SevenNet-l3i5 (machine-learned potential) gives a neutral Ga_Sc center (6-fold site) in GaScO3 (gallium scandium oxide) in Cm (30-atom supercell, elemental reference states) a formation energy of 4.4 eV. r2SCAN predicts that a neutral V_Ca center in cubic CaTiO3 (40-atom supercell, elemental reference states) has a formation energy of 8.9 eV. In the lab, C (graphite, P63/mmc) shows a vacancy formation energy of 7 eV (for C). LDA gives a neutral V_C center in 3R graphite (C) (32-atom supercell, elemental reference states) (remark: doubtful: it includes the strain energy of another functional's geometry) a formation energy of 8.3 eV. LDA gives a neutral Se_i center in WSe2 (tungsten selenide) in P63/mmc (24-atom supercell at -1.2% equibiaxial strain parallel to (0001), W-rich growth conditions) (remark: doubtful: it includes the strain energy of another functional's geometry) a formation energy of 4.9 eV. PET-OMat-S (machine-learned potential) predicts that a neutral N vacancy in TaNbCN in R3m (28-atom cell, from the pure elements) has a formation energy of 1.4 eV. PBEsol gives a neutral V_As center in gray As in R-3m (32-atom supercell, elemental reference states) a formation energy of 1.5 eV. r2SCAN gives a neutral Si vacancy (site 8 of 9) in Si9C in R3m (40-atom cell, C-rich) a formation energy of 3.4 eV. MACE-MPA-0+D3(BJ) (machine-learned potential) gives a neutral K_i center in ordered K0.8Na0.2Cl in I4/m (30-atom supercell, elemental reference states) a formation energy of 0.4 eV. PET-MAD-S 1.6 (machine-learned potential) gives a neutral N vacancy (site 2 of 4) in TiMo7N8 in P3m1 (32-atom cell, from the pure elements) a formation energy of 2.2 eV. AM05 gives a neutral O interstitial in ScAl3C3 in P63/mmc (42-atom cell, from the pure elements) (remark: doubtful: it includes the strain energy of another functional's geometry) a formation energy of 0.8 eV. PET-OMat-S (machine-learned potential) predicts that a neutral Cu_Ga center in 2H-CuGaO2 (32-atom supercell, elemental reference states) has a formation energy of 3.1 eV. PBE gives a neutral V_Ga center (site 3 of 3) in ordered In0.2Ga0.6Al0.2N in Cm (30-atom supercell, elemental reference states) a formation energy of 6.9 eV. PET-OMat-S (machine-learned potential) gives a neutral V_Zr center in Zr4H7O in P-43m (24-atom supercell, elemental reference states) a formation energy of 2.7 eV. PBE gives a neutral O_i center in ordered TaW0.5Mo0.5S4 in Pmm2 (24-atom supercell, elemental reference states) (remark: doubtful: it includes the strain energy of another functional's geometry) a formation energy of -0.2 eV. RPBE predicts that a neutral S vacancy in Zn2SSe in R3m (28-atom cell, from the pure elements) (remark: doubtful: it includes the strain energy of another functional's geometry) has a formation energy of 2.9 eV. WC gives a neutral V_Sb center in CaZn2AsSb in P3m1 (30-atom supercell, elemental reference states) (remark: doubtful: it includes the strain energy of another functional's geometry) a formation energy of 2.1 eV. PBEsol predicts that a neutral Pt vacancy in FeCo2PtNi4 in P-4m2 (32-atom cell, from the pure elements) has a formation energy of 2.2 eV. PBEsol predicts that a neutral Sn_i center in AuCu3-type YSn3 in Pm-3m (Y-rich limit, 32-atom supercell) has a formation energy of 3.9 eV. PBEsol gives a neutral N vacancy (site 6 of 6) in Sn2Ge3SiN8 in Cm (28-atom cell, from the pure elements) a formation energy of 1.9 eV. PBEsol gives a neutral V_Ni center in NiSi (nickel silicide) in Pmmn (Si-rich limit, 32-atom supercell) a formation energy of 0.8 eV. PET-OMAD-S (machine-learned potential) predicts that a neutral Se vacancy in InGa3SeS3 in P3m1 (32-atom cell, from the pure elements) (remark: doubtful: it includes the strain energy of another functional's geometry) has a formation energy of 2.7 eV. PBE+D3 predicts that a neutral V_As center in Mg3AsSb in Pmm2 (30-atom supercell, elemental reference states) (remark: doubtful: it includes the strain energy of another functional's geometry) has a formation energy of 3.1 eV. r2SCAN+D3(BJ)-ATM+SOC predicts that a neutral S vacancy (site 3 of 3) in W2S3Se in P3m1 (24-atom cell, from the pure elements) (remark: doubtful: it includes the strain energy of another functional's geometry) has a formation energy of 3.5 eV. PBE predicts that a neutral V_O center in tetragonal BeSO4 (30-atom supercell, elemental reference states) has a formation energy of 3.0 eV.